Simulation summary

Compound; Space group; Theory; Remark; Mean electron mass [m_e]
MgZn4SSe4; R3m; HLE16; -; 0.23
Ba2Mg2P2O; I4/mmm; SCAN; -; 0.25
Mg2GeSiN4; I-4; r²SCAN; -; 0.38
RbAuSeTe2; C2/c; r2SCAN+D3(BJ)-ATM; -; 0.63
BiYF6; Fm-3m; r2SCAN+D3(BJ)-ATM; -; 0.97
SnPb4Se4Te; R3m; optB86b-vdW; doubtful: the gap is so narrow that the bands may be inverted; 0.11
LuSc2InGaN5; Imm2; r²SCAN; -; 0.77
Pb3MgSnTe5; R3m; r²SCAN; -; 0.16
Pb4S3Se; R3m; LDA; -; 0.64
In2Al3As3P2; Imm2; vdW-DF-cx; -; 0.13
Ge3S5Te; P31m; r2SCAN+rVV10; -; 0.32
NaLiBe2As2; P-3m1; WC; -; 0.38
Cs2AuCuSe2; C2/m; LDA; -; 0.30
Sr2ZrPdO6; Fm-3m; r2SCAN+D3(BJ); doubtful; 0.39
Mg3HgSSe3; Amm2; SG4; -; 0.14
SrB2SiO6; R-3; TASK; -; 2.00
SnZrSi2O7; C2; GGA-PBEsol; -; 1.26
Be4ZnSe5; R3m; GGA-PBEsol; -; 0.36
ScVO4; P2/c; rev-vdW-DF2+U; -; 2.39
SrTiF6; R-3; mBEEF; doubtful; 5.85
CsZnP; P-6m2; r²SCAN; doubtful; 0.22
K3Ag3Bi2; R-3m; r²SCAN; -; 0.25
InSbS3; C2/m; HSE06+D3(BJ); -; 0.42
Al2Si2O7; C2/m; AM05; -; 0.41
ordered MgSe0.4Te0.6; R3m; r²SCAN; -; 0.23
KNaLiAlH6; F-43m; LDA; -; 0.50
Rb2Sb2STe2Se; P1; GGA-PBEsol; -; 0.60
TlNbO3; R3m; GGA-PBEsol; -; 0.99
ordered SrTe0.25Se0.75; P4/mmm; r²SCAN; doubtful; 0.37
Y2ScInN4; P4mm; TASK; -; 0.33
Sr2OBr2; Ibam; WC; -; 0.33
Na4HClBr2; P2/m; r²SCAN; -; 0.58